Calculated properties

Q: What does HSE06 give for a sulfur atom occupying a selenium lattice site (S_{Se}) (next to 1 Al and 2 In) in CuIn4AlSe8 (No. 111) (6.25% S-doped)?
A: The lattice constant a is 5.831 Å, the lattice constant c is 11.33 Å, the mean distance from the doped site to its 3 nearest neighbours is 2.464 Å and the change in volume per atom is -0.717 %.

Q: What does r2SCAN give for a nitrogen atom occupying a phosphorus lattice site (N_{P}) in Ga4Al2PAs5 (No. 146) (substitution level 1/4)?
A: The lattice constant a is 6.829 Å, the lattice constant c is 19.50 Å, the mean distance from the doped site to its 4 nearest neighbours is 2.059 Å and the change in volume per atom is -2.178 %.

Q: What does r2SCAN give for a silicon atom occupying an aluminum lattice site (Si_{Al}) in Pd3Al (No. 127) (substitution level 1/8)?
A: The lattice constant a is 5.370 Å, the lattice constant c is 4.036 Å, the mean distance from the doped site to its 8 nearest neighbours is 2.545 Å and the change in volume per atom is -0.211 %.

Task: estimate the r2SCAN result for TaPd5Al (No. 123).
Answer: lattice constant a 3.985 Å and lattice constant c 6.866 Å

Task: estimate the r2SCAN result for Ni substituting for Li in Li2MgIn (Fm-3m) (1 in 16).
Answer: lattice constant a 6.622 Å, mean distance from the doped site to its 8 nearest neighbours 2.745 Å and change in volume per atom -2.301 %

Task: estimate the r2SCAN result for a barium atom occupying a lanthanum lattice site (Ba_{La}) in LaPtAs (No. 187) (substitution level 1/12).
Answer: lattice constant a 4.368 Å, lattice constant c 4.139 Å, mean distance from the doped site to its 12 nearest neighbours 3.328 Å and change in volume per atom 1.075 %

Q: What does r2SCAN give for P substituting for N in K3N (P63/mcm) (1 in 6)?
A: The lattice constant a is 7.576 Å, the lattice constant c is 7.655 Å, the mean distance from the doped site to its 6 nearest neighbours is 3.133 Å and the change in volume per atom is 1.783 %.

Task: estimate the r2SCAN result for an indium atom occupying a zinc lattice site (In_{Zn}) in Rb4CdZnSn2 (No. 12) (substitution level 1/4).
Answer: lattice constant a 8.768 Å, lattice constant b 11.38 Å, lattice constant c 6.538 Å, mean distance from the doped site to its 2 nearest neighbours 2.775 Å and change in volume per atom -0.057 %

Task: estimate the r2SCAN result for a platinum atom occupying a ruthenium lattice site (Pt_{Ru}) (site 1 of 4) in Ru4Rh (No. 164) (4.17% Pt-doped).
Answer: lattice constant a 2.707 Å, lattice constant c 21.43 Å, mean distance from the doped site to its 12 nearest neighbours 2.693 Å and change in volume per atom 0.429 %

Task: estimate the r2SCAN result for an iridium atom occupying a ruthenium lattice site (Ir_{Ru}) (next to 7 Al and 1 Mo) in MoRu6Al5 (No. 71) (substitution level 1/12).
Answer: lattice constant a 4.251 Å, lattice constant b 6.004 Å, lattice constant c 12.73 Å, mean distance from the doped site to its 8 nearest neighbours 2.620 Å and change in volume per atom 0.083 %

Task: estimate the HSE06 result for MgSe (No. 59).
Answer: lattice constant a 4.226 Å, lattice constant b 12.99 Å and lattice constant c 6.211 Å

Task: estimate the r2SCAN result for O substituting for F in LuF3 (Pm-3m) (1 in 24).
Answer: lattice constant a 4.270 Å, mean distance from the doped site to its 2 nearest neighbours 2.159 Å and change in volume per atom 0.321 %